First-principles data

At the DFT (LDA) level, Ag2CaSiS4 (Pmn21) shows a theoretical lowest direct bandgap of 2.085 eV.
At the DFT-PBEsol level, W2AlInO8 (P-3m1) shows a theoretical lowest direct bandgap of 3.794 eV.
At the HSE12 level, Ga4NP2As (Cm) shows a theoretical lowest direct bandgap of 0.714 eV.
At the DFT-HSE06 level, ordered K0.4Na0.6Br (C2/m) shows a theoretical lowest direct bandgap of 5.210 eV.
According to DFT-HSE06, Ca2AsH (P4/nmm) (on the lattice of Ca2SbH) has a theoretical lowest direct bandgap of 2.390 eV, a Voigt–Reuss–Hill shear modulus of 17.83 GPa, a modulus of elasticity (Hill average) of 44.12 GPa, a C11 of 41.72 GPa, a C12 of 31.12 GPa and a C13 of 8.85 GPa.
According to DFT-HSE06, NaHCl2 (Pnnm) has a theoretical lowest direct bandgap of 6.888 eV and a mh* (harmonic average over directions) of 1.482 m0.
According to HSEsol, a 2D sheet of W2S2SeTe has a theoretical lowest direct bandgap of 1.877 eV.
At the GW (G0W0@PBEsol) level, pyrite-type GeN2 ((001) biaxial strain, ε∥ = +1%, ε⊥ = 0) shows a theoretical lowest direct bandgap of 3.901 eV.
According to PBEsol0, PbGe3Te4 (R3m) has a theoretical lowest direct bandgap of 1.808 eV and an optical transition energy (median) of 3.304 eV.
According to HSE06+D3(BJ), CI3F (Pnma) has a theoretical lowest direct bandgap of 2.854 eV.
According to DFT (LDA), ordered MgSe0.8Te0.2 (I4/m) has a theoretical lowest direct bandgap of 1.636 eV.
According to LC-ωPBE, HgZnCuBSe4 (I-4) has a theoretical lowest direct bandgap of 5.837 eV.
According to DFT-HSE06, ZnCd2Mg3Te6 (P-4m2) has a theoretical lowest direct bandgap of 2.334 eV.
According to DFT-HSE06, HfHgCu2S3Se (Cm) has a theoretical lowest direct bandgap of 1.714 eV.
According to HSE06@PBE, In2AlN3 (P3m1) (+1.5% uniaxial strain along [0001], other dimensions held) has a theoretical lowest direct bandgap of 1.189 eV.
According to MS0, C6H6Se4 (P2_1) (under 0.5 GPa pressure) has a theoretical lowest direct bandgap of 1.207 eV.
At the DFT-HSE06 level, palmierite-type Nb2Ba3O8 ((0001) biaxial strain, ε∥ = +1%, ε⊥ = 0) shows a theoretical lowest direct bandgap of 6.170 eV.
According to DFT (LDA), AsGaO3 (P4mm) has a theoretical lowest direct bandgap of 2.067 eV.
At the QSGW level, TlK2PO4 (Imm2) shows a theoretical lowest direct bandgap of 7.087 eV and an optical transition energy (median) of 13.33 eV.
According to DD-PBE0, FrCs2Ag3Sb2 (R-3m) has a theoretical lowest direct bandgap of 1.972 eV.
At the DSH level, Li2TeCl6 (P-31m) shows a theoretical lowest direct bandgap of 4.509 eV.
According to DFT-PBEsol, Zn3Mg2S3Te2 (R3m) has a theoretical lowest direct bandgap of 0.625 eV.
At the DFT-HSE06 level, post-aragonite strontium carbonate shows a theoretical lowest direct bandgap of 6.719 eV.
According to r2SCAN+D3(BJ), C4H6O2 (Fdd2) (at 4 GPa) has a theoretical lowest direct bandgap of 5.194 eV.
At the DFT-HSE06 level, Cu2Mg2Ba3As4 (P-3m1) ([11-20] axis strained uniaxially by +1%) shows a theoretical lowest direct bandgap of 1.254 eV, a strain-induced change in total energy of 0.651 meV per atom and a uniaxial stress (tension positive) of 0.864 GPa.
According to DFT-PBEsol, Mn2GeSe4 (I-42m) has a theoretical lowest direct bandgap of 1.160 eV.
At the GW (G0W0@HSE06) level, C6H4F8N2O6 (P-1) (+1.6% biaxial strain in the (100) plane) shows a theoretical lowest direct bandgap of 9.791 eV.
Measurements on LaLuO3 (perovskite, Pnma) find an optical gap of 5.6 eV. At the DFT-HSE06 level, LaLuO3 (lanthanum lutetium oxide) (R-3c) shows a theoretical lowest direct bandgap of 5.738 eV.
According to TASK, C6H2B2Cl2Se4 (P-1) has a theoretical lowest direct bandgap of 3.901 eV.
At the DD-r2SCANH level, NbBiCa2O6 (C2/m) ([010] axis strained uniaxially by -1%) shows a theoretical lowest direct bandgap of 3.529 eV.
According to DD-r2SCANH, C5FeO5 (C2/c) (under 2 GPa pressure) has a theoretical lowest direct bandgap of 6.464 eV.
At the HSE06+D3(BJ) level, ordered Sn0.75Ge0.25Se2 (P-3m1) shows a theoretical lowest direct bandgap of 1.107 eV.